formula & space group & system & theory & remark & result \\
\hline
indium aluminum nitride InAl3N4 & R3m & (11-20) slab, t_film = 6.4 Å & HSE06 & - & average nearest-neighbour interatomic distance 1.851 Å; slab thickness between the outermost nuclei 5.391 Å; closest atom–atom distance 1.775 Å \\
mercury zinc telluride HgZn4Te5 & I-4m2 & (1 0 0) slab, t_film = 4.4 Å & HSE06 & - & average nearest-neighbour interatomic distance 2.598 Å; slab thickness between the outermost nuclei 2.877 Å; closest atom–atom distance 2.575 Å \\
Sr-Ca-Al compound SrCa2Al & P4mm & (1 1 0) slab, t_film = 8.2 Å & r2SCAN & - & average nearest-neighbour interatomic distance 3.408 Å; slab thickness between the outermost nuclei 5.879 Å; closest atom–atom distance 3.144 Å \\
Ir & R-3m & (11-20) surface, 10.8 Å film & r2SCAN & - & average nearest-neighbour interatomic distance 2.616 Å; slab thickness between the outermost nuclei 9.229 Å; closest atom–atom distance 2.581 Å \\
Pt8Pd & - & (110) film, about 12 Å thick ({100} on the underlying cubic axes), with Ir for the outermost Pt & PBEsol & - & average nearest-neighbour interatomic distance 2.691 Å; height difference Δz between the highest and lowest atoms 9.565 Å; substituent–host NN distance in the slab 2.651 Å \\
uranium rhodium carbide U2RhC2 & I4/mmm & (0 0 1) slab, t_film = 6.2 Å & PBEsol & - & average nearest-neighbour interatomic distance 2.258 Å; slab thickness between the outermost nuclei 4.274 Å; closest atom–atom distance 2.137 Å \\
Mg-Mn-Ni compound Mg2MnNi3 & P63/mmc & (10-10) slab, t_film = 8.4 Å & PBEsol & - & average nearest-neighbour interatomic distance 2.469 Å; slab thickness between the outermost nuclei 7.025 Å; closest atom–atom distance 2.300 Å \\
Pd2Au5Ag2 & - & (001) film, about 8 Å thick (on the ordered crystal's own axes), with Zn for the outermost Au & PBEsol & - & average nearest-neighbour interatomic distance 2.598 Å; height difference Δz between the highest and lowest atoms 6.334 Å; substituent–host NN distance in the slab 2.492 Å \\
(1 0 0)-oriented InRhO3 perovskite surface & - & t_film = 8.1 Å & HSE06 & - & average nearest-neighbour interatomic distance 2.004 Å; slab thickness between the outermost nuclei 7.123 Å; closest atom–atom distance 1.901 Å \\
Mo-Fe-Al compound MoFe2Al & Fm-3m & (1 1 0) slab, t_film = 6.1 Å & PBEsol & not the ground state & average nearest-neighbour interatomic distance 2.436 Å; slab thickness between the outermost nuclei 4.448 Å; closest atom–atom distance 2.394 Å \\
Ag-Cu compound Ag8Cu & P-31m & (0001) slab, t_film = 20.8 Å & r2SCAN & - & average nearest-neighbour interatomic distance 2.824 Å; slab thickness between the outermost nuclei 18.59 Å; closest atom–atom distance 2.812 Å \\
TiTa2Nb2 & C2/m & (100) surface, 20.0 Å film & r2SCAN & - & average nearest-neighbour interatomic distance 2.764 Å; slab thickness between the outermost nuclei 18.46 Å; closest atom–atom distance 2.693 Å \\